Calculations on cyclo[CH(SiI2)CHCHCHCH]* on Si-terminated HfSi(210) (b < c < a setting) with rev-vdW-DF2 yield a shortest bond from adsorbate I to surface Hf of 2.98 Å, a shortest bond from adsorbate Si to surface Hf of 2.59 Å, a shortest bond from adsorbate C to surface Hf of 2.64 Å, a longest I-Si bond length within the adsorbate of 2.79 Å, a Si-C bond length within the adsorbate of 2.00 Å and a longest C-C bond length within the adsorbate of 1.48 Å.